Compound & Space group & Method & net magnetization [Bohr magnetons per atom] \\
\hline
Ca$_{2}$SnC$_{6}$O$_{6}$N$_{6}$ & No. 148 & r2SCANh & 0.00 \\
Cu6Zn3As4S12 & R3 & r2SCAN+rVV10 & 0.00 \\
Si$_{2}$As$_{2}$O$_{7}$ & No. 43 & r²SCAN & 0.00 \\
Ag$_{2}$Ni$_{3}$Mn$_{3}$FePd(PO$_{4}$)$_{6}$ & No. 5 & r2SCAN+U & 0.00 \\
CuPd3O4 & Pmna & r2SCAN+U & 0.00 \\
Tl$_{2}$CuCdScTe$_{4}$ & No. 156 & r²SCAN & 0.00 \\
Cu$_{2}$Hg$_{3}$Ga$_{2}$S$_{2}$Cl$_{6}$ & No. 2 & HSEsol & 0.00 \\
TaWSi$_{4}$ & No. 123 & r²SCAN & 0.00 \\